Simulation summary

Task: estimate the PBE+D3 result for a BiCuTeSe(010) slab (space group Pmc2$_1$, no. 26) (13.1 Å film) (remark: doubtful: the gap is so narrow that the bands may be crossed or inverted).
Answer: computed band gap 0.10 eV

Q: What does r²SCAN give for an Al$_5$Nb(10$\bar{1}$0) slab (space group P6$_3$22, no. 182) (4.3 Å film)?
A: The computed band gap is 0.00 eV.